First-principles data

KAsF4 (C2) ((001) plane strained biaxially by +0.75%) was studied in PBEsol, where its theoretical E_g equals 4.7 eV.

In the lab, AgNCO (P21/m) shows a formation enthalpy of -95.4 kJ/mol, or -0.2472 eV/atom. Within r2SCAN+D3(BJ), AgNCO (P21/m) is found to have a formation energy from the elements of -0.3 eV per atom.

Within TPSS, ordered Rb0.5Na0.5MgAs (P4mm) is found to have a cell volume per atom of 28 Å3/atom.

Within r2SCAN+SOC, the Au-Cu compound Au5Cu (P-3m1) is found to have an average DOS within approximately ±0.2 eV of the Fermi level of 0.289 states/eV per atom.

Within r2SCAN, cadmium metatantalate (CdTa2O6) (Imm2) (keeping the ZnTa2O6 lattice) is found to have a static dielectric constant κ of 55.

Experimentally, unstrained WS2 (3R, R3m) has an optical gap of 2.07 eV. rhombohedral tungsten(IV) sulfide (+4.5% [11-20]/[0001] shear strain) was studied in r2SCAN+D3(BJ)+SOC, where its theoretical E_g equals 1.0 eV.

Within PET-OMat-S (machine-learned potential), the molybdenum tungsten aluminum nitride MoW2AlN4 (P3m1) is found to have a C44 of 46.05 GPa, a Poisson's ratio (Voigt–Reuss–Hill average) of 0.390, a longitudinal wave velocity of the polycrystalline aggregate of 5.865 km s⁻¹, a transverse elastic wave velocity in the polycrystal of 2.493 km s⁻¹ and a θ_D from the mean sound velocity of 371.0 K.

Within PBEsol, NaLiZrSe3 (C2/m) (-0.8% biaxial strain in the (001) plane) is found to have a softest optical mode frequency at q = 0 (negative if unstable) of 57.26 cm-1.

HfGe (P63/mmc) (started as NiAs type) was studied in r2SCAN-L, where its formation energy from the elements equals -0.5 eV per atom.

Within HISS, the Mg-Ta-Pt compound MgTaPt2 (P4/mmm) is found to have an average DOS within approximately ±0.2 eV of the Fermi level of 0.264 states/eV per atom and an avg. Fermi velocity v_F of 8.496 10⁵ m/s.

Mg3Zn2Se2Te3 (R3m) (+3% biaxial strain in the (10-10) plane) was studied in DD-RSH-CAM, where its theoretical min. direct gap equals 2.098 eV.

Within r2SCAN, the lutetium aluminum niobium oxide LuAlNb2O8 (Cm) is found to have an orientationally averaged electronic relative permittivity ε_r,∞ of 4.027 and an isotropically averaged refractive index n(λ → ∞) of 2.007.

Within PBEsol, rock-salt zinc monoxide (uniaxial strain ε = -1% along [001]) is found to have an E_strained − E_unstrained of 0.486 meV per atom and a σ (uniaxial, tension positive) of -1.507 GPa.

Al3GaN2AsSb (Pmm2) was studied in PBEsol, where its average DOS within approximately ±0.4 eV of the Fermi level equals 0.176 states/eV per atom and its largest normal-mode wavenumber at the simulation cell's Brillouin-zone center equals 753.5 cm-1.

ordered In0.25Ga0.75P0.25As0.75 (Pmm2) was studied in PET-OMat-S (machine-learned potential), where its formation energy from the elements equals -0.3 eV per atom.

Sr6Ca2N4Se (R3m) (+0.8% biaxial strain in the (0001) plane) was studied in AM05, where its theoretical E_g equals 0.5 eV.